Simulation summary

tetragonal zirconium palladium hydride Zr₂PdH₂ (I4/mmm, tetragonal) by LDA (remark: doubtful: it includes the strain energy of another functional's geometry) => ΔEf -0.7 eV atom⁻¹
Sc4Rh7Ge6 (Im-3m), Mg substituting for Sc, 1 in 8 by r2SCAN-L (remark: doubtful: it includes the strain energy of another functional's geometry) => ΔE_sub 1.4 eV